Calculated properties

According to B3LYP-D4/C-PCM, the fifth intermediate in the aqueous cleavage of the Si-N bond of SiF3-NHSiH3 (a cluster model of silicon nitride) by water (helped by F⁻) (3 further explicit waters, etchant at 1 mol/L, associative path; at this point: adduct) has a Si–N distance to the leaving group of 1.974 angstrom. According to B3LYP-D4/C-PCM, the third transition state of HF2⁻ attack on the silicon nitride model cluster Si(NH2)2F-NHSiH3 in aqueous solution (Si–N cleavage pathway) (2 further explicit waters, etchant at 1 mol/L, associative path; at this point: Si-F forms) has a Si–N distance to the leaving group of 1.762 angstrom, an abs(ν_imag) of 162 cm-1, a length of the forming Si–F bond of 2.404 angstrom and an angle between the forming bond and the leaving-group bond of 166 °. According to ωB97X-D3(BJ), the transition state of the gas-phase reaction Si(CH3)2(N(CH3)2)2 + SiH(NH2)3 → SiH(CH3)2(N(CH3)2) + Si(NH2)3(N(CH3)2) (singlet path; second reactant: a molecular model of a hydride on nitride; surface modeled: silicon nitride) has a length of the forming Si–N bond of 1.82 angstrom and a Mayer bond index for the forming Si-N bond of 0.80. According to B3LYP-D4/C-PCM, the second transition state in the aqueous cleavage of the Si-N bond of Si(OH)3-NH2 (a cluster model of silicon nitride) by H2PO4⁻ (3 further explicit waters, etchant at 1 mol/L, associative path; at this point: Si-N breaks) has a Si–N distance to the leaving group of 2.647 angstrom and an abs(ν_imag) of 106 cm-1. At the B3LYP-D4/C-PCM level, the second transition state in the aqueous cleavage of the Si-N bond of Si(OH)F2-NHSiH3 (a cluster model of silicon nitride) by HF2⁻ (3 further explicit waters, etchant at 1 mol/L, associative path; at this point: H transfer) shows a Si–N distance to the leaving group of 1.792 angstrom and an abs(ν_imag) of 299 cm-1. According to B3LYP-D4/C-PCM, the first intermediate in the aqueous cleavage of the Si-N bond of Si(NHSiH3)2F-NHSiH3 (a cluster model of silicon nitride) by HF2⁻ with NH4⁺ (3 further explicit waters, etchant at 1 mol/L, its parts already together, associative path; at this point: adduct) has a Si–N distance to the leaving group of 1.728 angstrom. At the B3LYP-D4/C-PCM level, the third intermediate in the aqueous cleavage of the Si-N bond of Si(NH2)2F-NHSiH3 (a cluster model of silicon nitride) by HF2⁻ (2 further explicit waters, etchant at 1 mol/L, associative path; at this point: adduct) shows a Si–N distance to the leaving group of 1.832 angstrom. At the B3LYP-D4/C-PCM level, the first transition state in the aqueous cleavage of the Si-N bond of Si(NH2)(OH)2-N(SiH3)2 (a cluster model of silicon nitride) by F⁻ (3 further explicit waters, etchant at 1 mol/L, associative path; at this point: Si-F forms) shows a Si–N distance to the leaving group of 1.738 angstrom, an abs(ν_imag) of 106 cm-1, a length of the forming Si–F bond of 2.349 angstrom and an angle between the forming bond and the leaving-group bond of 81 °. At the B3LYP-D4/C-PCM level, the first transition state in the aqueous cleavage of the Si-N bond of Si(CH3)(NH2)2-NHSiH3 (a cluster model of SiCN) by OH⁻ (3 further explicit waters, etchant at 1 mol/L, associative path; at this point: Si-O forms) shows a Si–N distance to the leaving group of 1.747 angstrom, an abs(ν_imag) of 143 cm-1, a length of the forming Si–O bond of 2.395 angstrom and an angle between the forming bond and the leaving-group bond of 81 °. According to B3LYP-D4/C-PCM, the second transition state in the aqueous cleavage of the Si-N bond of Si(OH)3-NH2 (a cluster model of silicon nitride) by water (1 further explicit water, in pure water, associative path; at this point: Si-N breaks) has a Si–N distance to the leaving group of 2.515 angstrom and an abs(ν_imag) of 129 cm-1. At the B3LYP-D4/C-PCM level, the fourth transition state in the aqueous cleavage of the Si-N bond of Si(NH2)3-N(SiH3)2 (a cluster model of silicon nitride) by water (helped by HF) (3 further explicit waters, etchant at 1 mol/L, associative path; at this point: Si-O forms) shows a Si–N distance to the leaving group of 1.786 angstrom, an abs(ν_imag) of 110 cm-1, a length of the forming Si–O bond of 2.330 angstrom and an angle between the forming bond and the leaving-group bond of 172 °. At the B3LYP-D4/C-PCM level, the fourth intermediate in the aqueous cleavage of the Si-N bond of Si(NH2)3-NHSiH3 (a cluster model of silicon nitride) by HF with H3O⁺ (3 further explicit waters, etchant at 1 mol/L, its parts already together, associative path; at this point: adduct) shows a Si–N distance to the leaving group of 1.911 angstrom. At the B3LYP-D4/C-PCM level, the intermediate in the aqueous cleavage of the Si-N bond of SiH-NH at a corner of the cage Si4(NH)6, whose other corners bear H (a cluster model of silicon nitride) by OH⁻ (3 further explicit waters, etchant at 1 mol/L, associative path; at this point: adduct) shows a Si–N distance to the leaving group of 1.921 angstrom, a length of the new Si-O bond of 1.832 angstrom and a ∠(new ligand–central atom–leaving group) of 174 °. According to B3LYP-D4/C-PCM, the 2nd Si-N scission intermediate (Si nitride model cluster: Si(NH2)(OH)2-NHSiH3, etching species: HF2⁻, solvent: water) (3 further explicit waters, etchant at 1 mol/L, associative path; at this point: adduct) has a Si–N distance to the leaving group of 1.975 angstrom, a length of the new Si-F bond of 1.654 angstrom and a ∠(new ligand–central atom–leaving group) of 87 °. According to B3LYP-D4/C-PCM, the fourth transition state in the aqueous cleavage of the Si-N bond of Si(NH2)F2-NH2 (a cluster model of silicon nitride) by HF2⁻ (3 further explicit waters, etchant at 1 mol/L, associative path; at this point: Si-N breaks) has a Si–N distance to the leaving group of 2.981 angstrom and an abs(ν_imag) of 104 cm-1. According to B3LYP-D4/C-PCM, the fourth transition state in the aqueous cleavage of the Si-N bond of Si(NH2)3-NHSiH3 (a cluster model of silicon nitride) by H3PO4 with H3O⁺ (3 further explicit waters, etchant at 1 mol/L, its parts already together, associative path; at this point: 2 H transfers) has a Si–N distance to the leaving group of 1.782 angstrom and an abs(ν_imag) of 413 cm-1. At the B3LYP-D4/C-PCM level, the transition state of the first step of aqueous silicon–nitrogen bond cleavage by HF2⁻ in the silicon nitride model compound Si(NHSiH3)(OH)2–NHSiH3 (3 further explicit waters, etchant at 1 mol/L, associative path; at this point: Si-F forms) shows a Si–N distance to the leaving group of 1.832 angstrom, an abs(ν_imag) of 92 cm-1, a length of the forming Si–F bond of 2.431 angstrom and an angle between the forming bond and the leaving-group bond of 76 °. According to B3LYP-D4/C-PCM, the first transition state in the aqueous cleavage of the Si-N bond of Si(NH2)3-NHSi(NH2)3 (a cluster model of silicon nitride) by acid hydrolysis with H3O⁺ (3 further explicit waters, etchant at 1 mol/L, associative path; at this point: Si-O forms) has a Si–N distance to the leaving group of 1.704 angstrom, an abs(ν_imag) of 130 cm-1, a length of the forming Si–O bond of 2.331 angstrom and an angle between the forming bond and the leaving-group bond of 86 °. At the B3LYP-D4/C-PCM level, the third transition state in the aqueous cleavage of the Si-N bond of Si(OH)3-NH2 (a cluster model of silicon nitride) by water (4 further explicit waters, in pure water, associative path; at this point: Si-N breaks) shows a Si–N distance to the leaving group of 2.693 angstrom and an abs(ν_imag) of 47 cm-1. At the B3LYP-D4/C-PCM level, the first intermediate in the aqueous cleavage of the Si-N bond of Si(CH3)(NH2)2-NHSiH3 (a cluster model of SiCN) by water (3 further explicit waters, in pure water, associative path; at this point: adduct) shows a Si–N distance to the leaving group of 1.746 angstrom, a length of the new Si-O bond of 1.766 angstrom and a ∠(new ligand–central atom–leaving group) of 93 °. At the B3LYP-D4/C-PCM level, the fifth intermediate in the aqueous cleavage of the Si-N bond of Si(NHSiH3)2F-NHSiH3 (a cluster model of silicon nitride) by HF with H3O⁺ (3 further explicit waters, etchant at 1 mol/L, its parts already together, associative path; at this point: adduct) shows a Si–N distance to the leaving group of 1.775 angstrom, a length of the new Si-O bond of 1.773 angstrom and a ∠(new ligand–central atom–leaving group) of 91 °. According to B3LYP-D4/C-PCM, the third intermediate in the aqueous cleavage of the Si-N bond of Si(NH2)2F-NHSiH3 (a cluster model of silicon nitride) by HF with H3O⁺ (3 further explicit waters, etchant at 1 mol/L, its parts already together, associative path; at this point: adduct) has a Si–N distance to the leaving group of 1.812 angstrom, a length of the new Si-O bond of 1.771 angstrom and a ∠(new ligand–central atom–leaving group) of 90 °. At the B3LYP-D4/C-PCM level, the second intermediate in the aqueous cleavage of the Si-N bond of SiF-NH at a corner of the cage Si4(NH)6, whose other corners bear H (a cluster model of silicon nitride) by OH⁻ (3 further explicit waters, etchant at 1 mol/L, associative path; at this point: adduct) shows a Si–N distance to the leaving group of 2.037 angstrom, a length of the new Si-O bond of 1.680 angstrom and a ∠(new ligand–central atom–leaving group) of 83 °. According to B3LYP-D4/C-PCM, the second transition state in the aqueous cleavage of the Si-N bond of Si(OH)3-N(SiH3)2 (a cluster model of silicon nitride) by water (helped by NH4⁺) (3 further explicit waters, etchant at 1 mol/L, associative path; at this point: Si-N breaks and 2 H transfers) has a Si–N distance to the leaving group of 2.036 angstrom and an abs(ν_imag) of 777 cm-1. At the ωB97X-D3(BJ) level, the reactant complex of the gas-phase reaction Zr(N(CH3)2)4 + cyclo[NHSiH2NHSiH2] → Zr(NHSiH2NHSiH2N(CH3)2)(N(CH3)2)3 (singlet; second reactant: a molecular model of a silazane ring of two Si; surface modeled: silicon nitride) shows a Si–N distance (bond formed in the reaction) of 1.82 angstrom and a Mayer bond order of the Si–N bond formed in the reaction of 0.82. According to B3LYP-D4/C-PCM, the second intermediate in the aqueous cleavage of the Si-N bond of Si(NH2)-NH at a corner of the cage Si4(NH)6, whose other corners bear H (a cluster model of silicon nitride) by HF2⁻ (3 further explicit waters, etchant at 1 mol/L, associative path; at this point: adduct) has a Si–N distance to the leaving group of 2.124 angstrom, a length of the new Si-F bond of 1.718 angstrom and a ∠(new ligand–central atom–leaving group) of 174 °. At the B3LYP-D4/C-PCM level, the sixth transition state in the aqueous cleavage of the Si-N bond of Si(OSiH3)(NH2)2-NHSiH3 (a cluster model of silicon oxynitride) by HF with H3O⁺ (3 further explicit waters, etchant at 1 mol/L, its parts already together, associative path; at this point: Si-N breaks) shows a Si–N distance to the leaving group of 2.827 angstrom and an abs(ν_imag) of 74 cm-1. According to B3LYP-D4/C-PCM, the first intermediate in the aqueous cleavage of the Si-N bond of Si(NH2)2F-NHSiH3 (a cluster model of silicon nitride) by HF with acetic acid (3 further explicit waters, etchant at 1 mol/L, its parts already together, associative path; at this point: adduct) has a Si–N distance to the leaving group of 1.724 angstrom. According to PBE0-D3(BJ), gaseous Si(NHtBu)4 has a d_Si-N (central atom-ligand bond) of 1.717 angstrom, an intrinsic atomic orbital partial charge on the central silicon of 1.48 e and a net Bader charge on the Si center of 3.17 e. At the B3LYP-D4/C-PCM level, the second transition state in the aqueous cleavage of the Si-N bond of Si(OH)3-NH2 (a cluster model of silicon nitride) by water (helped by H2PO4⁻) (3 further explicit waters, etchant at 1 mol/L, associative path; at this point: Si-N breaks) shows a Si–N distance to the leaving group of 2.447 angstrom and an abs(ν_imag) of 187 cm-1. According to B3LYP-D4/C-PCM, the sixth transition state in the aqueous cleavage of the Si-N bond of SiF3-N(SiH3)2 (a cluster model of silicon nitride) by water (helped by HF) (3 further explicit waters, etchant at 1 mol/L, associative path; at this point: Si-N breaks) has a Si–N distance to the leaving group of 2.338 angstrom and an abs(ν_imag) of 178 cm-1. According to B3LYP-D4/C-PCM, the fifth transition state in the aqueous cleavage of the Si-N bond of Si(NH2)2F-NHSiH3 (a cluster model of silicon nitride) by F⁻ (2 further explicit waters, etchant at 1 mol/L, associative path; at this point: Si-N breaks and H transfer) has a Si–N distance to the leaving group of 2.149 angstrom and an abs(ν_imag) of 997 cm-1.